* pyrochlore O7V2Y2, iron replacing vanadium (Fe_V), sublattice concentration 1/8: HSE06 net spin magnetisation per cell 11 Bohr magnetons, largest local magnetic moment (spin contribution) 4.115 Bohr magnetons
* Cd3SSe3Zn (P3m1), arsenic replacing selenium (AsSe) (site 2 of 3), sublattice concentration 1/12: AM05 (remark: doubtful: the moment doesn't fit the electron count, so bands are partly filled on this k-mesh) net spin magnetisation per cell 0.556 Bohr magnetons, largest local magnetic moment (spin contribution) 0.129 Bohr magnetons
* chalcopyrite cadmium silicon diarsenide (I-42d), germanium replacing arsenic (GeAs), sublattice concentration 1/16: PBEsol net spin magnetisation per cell 0.921 Bohr magnetons, largest local magnetic moment (spin contribution) 0.153 Bohr magnetons
* AgF11FeZr2 (C2/m), scandium replacing zirconium (ScZr), sublattice concentration 1/4: r2SCAN+rVV10 net spin magnetisation per cell 9 Bohr magnetons, largest local magnetic moment (spin contribution) 3.950 Bohr magnetons
* Al4As3InSb2 (Cm), neutral indium antisite on the arsenic site (InAs) (site 2 of 3), 30-atom host supercell: r2SCAN (remark: doubtful: the moment doesn't fit the electron count, so bands are partly filled on this k-mesh) net spin magnetisation per cell 0.999 Bohr magnetons, largest local magnetic moment (spin contribution) 0.123 Bohr magnetons
* IrO4Rb4 (I4/m), neutral oxygen vacancy (VO), 36-atom host supercell: r2SCAN+rVV10 (remark: not the ground state) net spin magnetisation per cell 8 Bohr magnetons, largest local magnetic moment (spin contribution) 1.282 Bohr magnetons
* Rb3IrO4 (I4/mmm), Cl substituting for O, 25% Cl: LDA net spin magnetisation per cell 1 Bohr magnetons, largest local magnetic moment (spin contribution) 0.512 Bohr magnetons
* HgMg2Se3 (Cc), thallium replacing mercury (TlHg), sublattice concentration 1/6: PBEsol (remark: doubtful) net spin magnetisation per cell 0.500 Bohr magnetons, largest local magnetic moment (spin contribution) 0.094 Bohr magnetons